Computed values

Calculations on the vacancy neighboring the vacancy in cubic diamond (C) (charge -1, spin 1/2, about Cs symmetry, nucleus: C with 3 C at 1.50 to 1.51 Å, 3.05 Å from the atom with the most spin) with DD-PBE0 on HSE06 geometries (remark: may be spin-contaminated) yield a ¹³C Fermi contact term a of 141 MHz, a b(¹³C) (where A∥ = a + 2b) of 38.5 MHz and a spin density integrated over the atom's Voronoi cell of 0.378 electrons. With HSE06, we obtain for a titanium atom occupying a silicon lattice site neighboring an interstitial fluorine atom in 4H-CSi (4H polytype, charge 0, spin 1/2, on the quasi-cubic site of Si, about Cs symmetry, nucleus: C with 4 Si at 1.86 to 1.89 Å, 3.89 Å from the atom with the most spin, mean of 2 alike) (remark: this charge is never the stable one) a ¹³C Fermi contact term a of 11.6 MHz, a b(¹³C) (where A∥ = a + 2b) of 0.93 MHz, a spin density integrated over the atom's Voronoi cell of 0.009 electrons, a net s-electron spin within the atom's projector augmented-wave sphere of 0.002 electrons and a Np↑ − Np↓ in the atom's PAW sphere of 0.004 electrons.